According to transition-state theory on ωB97M-V//r2SCAN+rVV10, TiBr4 adsorbed on a full inhibitor layer of (dimethylamino)trimethylsilane (bound by SiMe3(NMe2) + H* → SiC3H9* + C2H7N; 0.7 per nm²) on amorphous SiO₂ with a methylated surface, used as a model of SiOCH, having 2.8 Si-CH₃ and 1.4 OH per square nanometer (1.45 nm² supercell) (remark: not checked against measurements; one patch of a glass that a learned potential made; the slab may have a lower form; with estimated vibrations) has a 250 °C rate constant for desorption as the intact molecule, as log10(k/s⁻¹) of 12.6.